Computed values

hexagonal VCrPt6 (No. 187) by r²SCAN => V/N 15 Å3/atom